Computed values

Task: estimate the TASK on r²SCAN geometries result for Ge-doped BAs (F-43m, 5.7×10²⁰ cm⁻³, 1.56% of As sites substituted) (periodic array of neutral dopants, at the undoped r2SCAN lattice, no spin-orbit coupling) (remark: not checked against measurements).
Answer: penetration of the Fermi level into the valence band of the impurity-free host with as many holes in a uniform negative background 0.285 eV

Task: estimate the HSE06 on r²SCAN geometries result for a Ga atom (neighbours O at 1.86, 1.89, 2.02 and 2.21 Å; H at 1.59 Å; nearest metal Ga at 2.84 Å; 1.59 Å from the defect) at an O vacancy holding two H (charge 0; as two H on metals; the missing O was bonded to 2 Ga and 1 Zn; nearest metals Ga at 1.8 Å, Ga at 2.1 Å, Zn at 2.1 Å, Ga at 3.5 Å and Zn at 3.7 Å) in amorphous Ga-Zn oxide (Ga:Zn = 1:1) (remark: such values missed their lab check; a learned potential made the glass; the sign means little, as η is near 1).
Answer: C_Q(⁷¹Ga) 24.5 MHz and asymmetry parameter of the nuclear quadrupole interaction 0.90

Task: estimate the rev-vdW-DF2 result for a single Sn atom adsorbed on 4H-SiC(0001) whose top-layer Si atoms each carry one H (remark: the same calculation in r2SCAN+rVV10 missed its lab check on barriers).
Answer: hopping barrier along the easiest diffusion direction 0.119 eV

Task: estimate the r²SCAN with HSE06 band edges result for Pt_i in cubic dysprosia (remark: a lower state may be missing; such peaks were too low in GaN).
Answer: PL peak position for radiative electron capture by the +2 charge state 1.11 eV

Task: estimate the DFT-r2SCAN result for the Ag_Zn–V_Zn complex in wurtzite zinc(II) oxide in No. 186 (charge -1) (remark: such values missed their lab check, which had only other elements).
Answer: initial-state Zn 2p core-level binding-energy shift relative to the perfect crystal, averaged over 2 atoms 2.8 Å from the defect center -0.31 eV, initial-state Zn 2p core-level binding-energy shift relative to the perfect crystal, averaged over 2 atoms 3.4 Å from the defect center -0.48 eV, initial-state Zn 2p core-level binding-energy shift relative to the perfect crystal (single atom 3.8 Å from the defect center, lower value of the 2 inequivalent sites at that distance) -0.65 eV, Zn 2p BE(defective) − BE(pristine), initial state only, 2-atom mean for the higher-valued of 2 kinds of site at 3.8 Å from the defect centre -0.42 eV, initial-state Zn 2p core-level binding energy shift relative to the pristine crystal for an atom 4.2 Å from the defect center -0.65 eV and initial-state Zn 2p core-level binding energy shift relative to the pristine crystal for an atom 4.3 Å from the defect center -0.65 eV

Task: estimate the DFT-HSE06 result for Sn on Hf's site next to interstitial N in monoclinic HfO2 in P21/c (charge 0, spin 1/2, about C1 symmetry, nucleus: Hf with 7 O at 2.10 to 2.26 Å and 1 N at 2.25 Å, 2.25 Å from the atom with the most spin).
Answer: ∫(ρ↑ − ρ↓) dV over the atom's Voronoi cell 0.004 electrons and atomic d spin population ρ_d (PAW sphere) 0.002 electrons

Task: estimate the DD-r²SCAN + one-dimensional multiphonon theory with HSE06 coupling result for Hg_Ti in rutile titania in No. 136 (net spin 1 μB at charge -1 and 0 μB at charge -2) (remark: one charge is never the lowest (negative U); depends on the cell's size; such values missed their lab check badly, and real capture can be far faster).
Answer: σ_n(T = 300 K) for direct multiphonon capture of an electron at a defect of charge -1 1.4e-23 cm²

Q: What does harmonic transition-state theory on RPBE//rev-vdW-DF2 give for HCOOH* → COOH* + H* on Ru(10-15) precovered with 8.9 O/nm² (1.35 nm² cell) (remark: the layer rearranges into a higher form than its reference, and a lower one may exist; the search may have missed a lower arrangement of the layer; any barrier to entering the layer is left out)?
A: The log₁₀ of the reaction probability per gas-surface collision at 300 °C, without blocking by the layer is -11.1.

Q: What does DFT (LDA) give for a bilayer of GaSe-type GaInSe2 (Se-Ga-In-Se from the bottom) on GaSe-type GaInSe2 (Se-In-Ga-Se from the bottom) in AbbA CbbC stacking (sites lettered from the bottom, anions in capitals) (remark: not checked against measurements)?
A: The vacuum-aligned VBM (upper-side vacuum) is -5.803 eV and the vacuum-aligned CBM (top-side vacuum reference) is -4.778 eV.

Task: estimate the RPBE//rev-vdW-DF2 result for the reaction Ir(acac)(CO)2* + H* → Ir(CO)2* + Hacac* on Ir(100) (Hacac: acetylacetone (enol), acac: acetylacetonate) (remark: the saddle is only one stage's, and another may be higher; DFT didn't follow the whole path).
Answer: activation barrier from reactants adsorbed at infinite separation 0.80 eV

Q: What does HSE06 ΔSCF on r²SCAN+rVV10 geometries give for a surface Y atom (bonded to 5 O, and to O of the adsorbate; 0.8 Å below the adsorbate-free surface's top heavy atom) beside reacted acetylacetone (enol) (split into C5H7O2 (on Y) and H (on O)) on bare bixbyite Y2O3(111) (coverage 0.52 per nm²) (remark: its lab check passed, but had no case like this; other products may be lower; less sure for a transition metal in a compound)?
A: The Y 3d5/2 chemical shift referenced to the substrate's own Y 3d5/2 line is 0.37 eV.

Q: What does r²SCAN with a full core hole give for an O atom (neighbours Ga at 1.93 Å (which has 5 O), Ga at 1.95 Å (5 O), In at 2.27 Å (6 O), In at 2.47 Å (6 O)) in amorphous mixed oxide of indium, gallium and zinc in the atomic proportions 3:2:1 (defect-free, quenched sample 7, 1 eV broadening, energy scale calibrated to ZnO's measured peak) (remark: not checked against measurements; a learned potential made the glass)?
A: The X-ray absorption cross-section σ at O K-edge peak 1 of 3 is 1.10 Mb, the O K-edge absorption cross section at the 2nd of 3 peaks is 0.71 Mb and the O K-edge absorption cross section at the 3rd of 3 peaks is 0.90 Mb.

Task: estimate the rev-vdW-DF2 result for the elementary step CH3CH2I(ad) → CH3CHI(ad) + H(ad) on acac-modified Mo(110) (ligand density 2.3 nm⁻²) (1.75 nm² cell, acac: acetylacetonate) (remark: this method missed its lab check on clean surfaces' barriers; the layer has a lower arrangement that the search missed).
Answer: E_TS − E_IS, with the adsorbed reactant as initial state 0.98 eV

Task: estimate the r²SCAN+rVV10 result for the band of the rock of CH3 bonded to N (the 2nd highest in wavenumber of 3 such; one mode per cell) at the reacting site after the step SiMe3(NMe2) → SiMe3* + NMe2* on pristine MgO(100) (1.4 nm² cell) (remark: such values missed their lab check in r2SCAN+rVV10; the product may have lower forms).
Answer: harmonic vibrational frequency 1134 cm^-1 and harmonic frequency with H replaced by D 919 cm^-1

Q: What does DFT-HSE06 give for Al on Si's site next to interstitial H in alpha-quartz SiO2 in P3221 (net spin 1 μB at charge -1 and 0 μB at charge -2) (remark: one charge is never the lowest (negative U); the pair isn't bound at some charges)?
A: The ε(2-/1-) − E_v is 5.82 eV and the E_c − ε(2-/1-) is 2.01 eV.

Q: What does ωB97X-D3(BJ) give for the transition state of the gas-phase ligand exchange Rh(hfac)(CO)2 + Zn(C2H5)2 → Rh(C2H5)(CO)2 + Zn(C2H5)(hfac) (singlet path; hfac: hexafluoroacetylacetonate)?
A: The imaginary frequency magnitude is 127 cm^-1, the Rh–Zn distance for the extra bond between the two reactants is 2.52 angstrom, the bond order (Mayer) of the additional Rh···Zn bonding interaction between the reactants is 0.21 and the sum of Hirshfeld charges on the atoms of the first reactant is -0.02 e.